{"formula": "MgGeO2(OH)2", "sg": "P21/c", "xc": "DFT (r2SCAN)", "net magnetization [μ_B/atom]": 0.00}
{"formula": "MnPd2O6", "sg": "Pm, #6", "xc": "r2SCAN+U", "remark": "the magnetic order is undecided", "net magnetization [μ_B/atom]": 0.33}
{"formula": "Fe2ScS4", "sg": "C2/m", "xc": "DFT (PBE)", "net magnetization [μ_B/atom]": 0.00}
{"formula": "CuBS2", "sg": "Pca21", "xc": "r2SCANh", "net magnetization [μ_B/atom]": 0.00}